{"formula": "Mo(110), with half a layer of O in threefold hollows (2×1), then modified (added Cl: 7.2 per nm²)", "case": "recoil ejection of Cl from the surface, PKA: outermost Cl with 3 Cl–Mo bonds to the surface, direction: outward normal, cell: 1.12 nm², temperature: 0 K", "xc": "r2SCAN molecular dynamics", "remark": "not checked against measurements", "estimated final outward KE of ejected Cl following a recoil of 4.559 eV [eV]": 1.41}
{"formula": "reconstructed a-Si3N4 surface with NH2 and NH groups, further modified with 0.9 HCl per nm²", "case": "recoil ejection of Cl from the surface, Cl bonded to 1 surface Si atom and 0.42 Å lower than the highest atom, initial velocity along the outward normal, 1.16 nm² supercell, T = 0 K", "xc": "r2SCAN molecular dynamics", "remark": "not checked against measurements; the fragment may still share charge with the slab where its flight was stopped; a learned potential made the glass", "estimated final outward KE of ejected Cl following a recoil of 6.127 eV [eV]": 0.29}